Computed values

honeycomb Na2IrO3, (10-1)-oriented surface by DFT-r2SCAN -> H adsorption energy (r2SCAN) -0.935 eV, energy of adsorption of CO (r²SCAN meta-GGA) -2.46 eV, atomic hydrogen adsorption energy minus CO adsorption energy from the r²SCAN meta-GGA 1.52 eV
hexagonal Zr2Fe3Al in P6_3/mmc, no. 194, (0001)-oriented surface by DFT-r2SCAN -> H adsorption energy (r2SCAN) -0.991 eV
FePd5As in P4/mmm, (001) surface by DFT-r2SCAN -> H adsorption energy (r2SCAN) -0.49 eV, energy of adsorption of CO (r²SCAN meta-GGA) -1.451 eV, atomic hydrogen adsorption energy minus CO adsorption energy from the r²SCAN meta-GGA 0.96 eV
monoclinic CrTiSe4 in P2/m, no. 10, (001)-oriented surface by DFT-r2SCAN -> H adsorption energy (r2SCAN) 0.05 eV
orthorhombic HfGe in Pnma, no. 62, (010)-oriented surface, slab: large by DFT-r2SCAN -> H adsorption energy (r2SCAN) -0.53 eV
orthorhombic Zr3AlO in Cmcm, no. 63, (130)-oriented surface by DFT-r2SCAN -> H adsorption energy (r2SCAN) -1.38 eV
tetragonal AgCu2AsSe4 in I-42m, no. 121, (102)-oriented surface by DFT-r2SCAN -> H adsorption energy (r2SCAN) -0.46 eV, Cl adsorption energy (r2SCAN) -0.02 eV, r2SCAN adsorption energy of H relative to that of Cl -0.44 eV
rock-salt YSe in Fm-3m, (100) surface by DFT-r2SCAN -> H adsorption energy (r2SCAN) -0.17 eV
hexagonal Au2Bi3 in P6_3/mmc, no. 194, (10-10)-oriented surface by DFT-r2SCAN -> H adsorption energy (r2SCAN) 0.27 eV, energy of adsorption of OOH (r²SCAN meta-GGA) 3.437 eV, atomic hydrogen adsorption energy minus OOH adsorption energy from the r²SCAN meta-GGA -3.17 eV
tetragonal Zr2WSi2 in P4/mbm, no. 127 by DFT-r2SCAN -> H adsorption energy (r2SCAN) -1.36 eV, S adsorption energy (r2SCAN) -3.19 eV, r2SCAN adsorption energy of H relative to that of S 1.82 eV
ZrSi2 in Cmcm, (021) surface by DFT-r2SCAN -> H adsorption energy (r2SCAN) -0.63 eV
Ta3Zn2N in P4132, (110) surface by DFT-r2SCAN -> H adsorption energy (r2SCAN) -1.45 eV
trigonal YHf2N3 in P-3m1, no. 164, (01-14)-oriented surface by DFT-r2SCAN -> H adsorption energy (r2SCAN) -0.66 eV, N adsorption energy (r2SCAN) 0.02 eV, r2SCAN adsorption energy of H relative to that of N -0.679 eV
tetragonal Ti2CuSb3 in P-4m2, no. 115, (110)-oriented surface by DFT-r2SCAN -> H adsorption energy (r2SCAN) -0.30 eV, energy of adsorption of OH (r²SCAN meta-GGA) -0.953 eV, atomic hydrogen adsorption energy minus OH adsorption energy from the r²SCAN meta-GGA 0.66 eV
ilmenite NiTiO3 in R-3, (10-14) surface by DFT-r2SCAN -> H adsorption energy (r2SCAN) -0.076 eV
cubic Mn6Ni16As7 in Fm-3m, no. 225, (111)-oriented surface by DFT-r2SCAN -> H adsorption energy (r2SCAN) -0.83 eV, O adsorption energy (r2SCAN) -1.27 eV, r2SCAN adsorption energy of H relative to that of O 0.44 eV